With r2SCAN+D3(BJ), we obtain for Bi₂Mg₃S₂Cl₈ in No. 12 a formation energy of -1.41 eV/atom. Calculations on TaNi4Al5 in P4/mmm (+1.5% biaxial strain in the (001) plane) with DFT (r2SCAN) yield a lattice constant a of 2.908 Å, a lattice constant c of 15.16 Å, a density of 7.133 g/cm³, a mean distance to the nearest neighbour of 2.520 Å, a shortest distance from Ni to its first shell of neighbours of 2.474 Å and a longest distance from Ni to its first shell of neighbours of 2.494 Å. With rVV10, we obtain for CCl₃F₃Sn in No. 12 a volume of 22.9 Å³/atom. With rev-vdW-DF2, we obtain for HCl₃ in No. 11 a volume of 23.3 Å³/atom. With r2SCAN+D4, we obtain for C₈H₆Te₂ in No. 14 a formation energy of 0.18 eV/atom. Calculations on AgPtF₆ in No. 148 (at p = 4 GPa) with DFT (r2SCAN) yield a lattice constant a of 4.929 Å, a lattice constant c of 14.33 Å, a density of 6.888 g/cm³, a mean distance to the nearest neighbour of 1.967 Å, a shortest distance from Ag to its first shell of neighbours of 2.232 Å and a longest distance from Ag to its first shell of neighbours of 2.232 Å. With DFT (PBEsol), we obtain for W3TiC2Ge2 in P3m1 a bulk modulus of 227 GPa. With vdW-DF-cx, we obtain for Al₂Pd₄Mg₃ in No. 164 a density of states within about 0.2 eV of the Fermi level of 0.347 states/eV per atom. Calculations on Ag₅PO₄F₂ in No. 38 (uniaxial strain ε = +1.5% along [100]) with DFT (PBEsol) yield a calculated band gap of 0.00 eV. Calculations on Ge₂Sn₃C₃ in No. 6 (uniaxial strain ε = -0.75% along [100]) with TASK yield a calculated band gap of 0.00 eV. Calculations on ZrW2MoC4 in C2/m with MACE-MPA-0 (machine-learned potential) (remark: without LO-TO splitting) yield a highest zone-center phonon frequency of 627 cm-1. With MS0, we obtain for TaBiS₄ in No. 12 a density of states within about 0.2 eV of the Fermi level of 0.086 states/eV per atom. Calculations on Cr₂V₂C₃ in No. 12 with PET-OMat-S (machine-learned potential) yield a formation energy of -0.34 eV/atom. Calculations on Ga₄AgCuNi₆ in No. 139 (+3% (100) biaxial strain) with r2SCAN+rVV10 yield a density of states within about 0.4 eV of the Fermi level of 0.493 states/eV per atom. With revTPSS, we obtain for Pt2ZnSi2 in C2/m (remark: doubtful: it includes the strain energy of another functional's geometry) a formation energy of -0.50 eV/atom. With r2SCAN+D3(BJ), we obtain for ordered Ti₀.₅Zr₀.₅SeTe in No. 12 a calculated band gap of 0.00 eV. With r2SCAN-L, we obtain for NiPdScCd in No. 216 a volume of 16.5 Å³/atom. Calculations on L12 TaRh3 in Pm-3m with PBEsol+DMFT yield a calculated band gap of 0.00 eV. Calculations on CrRbSe₂O₈ in No. 147 (up-up-down spin configuration) with DFT (r2SCAN) yield a net magnetic moment of 0.08 μB/atom. Calculations on InGeP in No. 160 with r2SCAN+D3(BJ) yield a calculated band gap of 0.00 eV. Calculations on Mo₈V in No. 139 with vdW-DF2 yield a density of states within about 0.2 eV of the Fermi level of 0.623 states/eV per atom. With DFT (r2SCAN), we obtain for MgZrCoIn in F-43m a calculated smallest direct gap of 1.166 eV. Calculations on Mo₃W₂Ta₃ in No. 44 with DFT (r2SCAN) yield a lattice constant a of 3.202 Å, a lattice constant b of 4.567 Å, a lattice constant c of 18.09 Å, a density of 15.04 g/cm³, a mean distance to the nearest neighbour of 2.733 Å and a shortest distance from W to its first shell of neighbours of 2.691 Å. With DFT (r2SCAN), we obtain for a free-standing 2D crystal of Sn₂HfSe₆ (in the HfSn₂S₆ lattice) an electron affinity of 5.27 eV. With LDA+U, we obtain for CuSrO₂ in No. 123 (in the SrAgO₂ lattice) a density of states within about 0.2 eV of the Fermi level of 0.236 states/eV per atom and a mean Fermi velocity of 5.548 10⁵ m/s. With DFT-LDA, we obtain for ScNbN2 in P3m1 (remark: doubtful: it includes the strain energy of another functional's geometry) a formation energy of -1.80 eV/atom. With rSCAN, we obtain for Hf3Zr2WN6 in P3m1 (remark: doubtful: it includes the strain energy of another functional's geometry) a formation energy of -1.60 eV/atom. Calculations on Cd₂ZnCo₂La₄ in No. 6 (-3% (001) biaxial strain) with DFT (r2SCAN) yield a longest distance from Cd to its first shell of neighbours of 3.431 Å and a strain normal to the (001) plane of 3.711 %. Calculations on Co₃Pt in No. 44 with MS-B86bl yield a density of states within about 0.2 eV of the Fermi level of 0.803 states/eV per atom, a mean Fermi velocity of 3.695 10⁵ m/s, a spin polarisation near the Fermi level of -61.35 % and a largest spin moment on one atom of 1.897 μB. With DFT-LDA, we obtain for InAuS₂ in No. 84 (remark: doubtful: it relaxed to a cell whose proportions differ from the given one's by over 8%) a mean electron effective mass of 0.73 m_e. With DFT (r2SCAN), we obtain for AlGa₅P₂As₄ in No. 25 ([010]–[001] shear strain: +1.8%) a hole mass (harmonic mean over directions) of 0.189 m_e, an energy relative to the unstrained cell of 1.408 meV/atom and a shear stress of 1.145 GPa. With PET-OMat-S (machine-learned potential), we obtain for AlFe₄Co₈Si₃ in No. 221 (-1.5% (001) biaxial strain) an energy relative to the unstrained cell of 2.700 meV/atom and a mean in-plane stress, positive in tension of -2.409 GPa.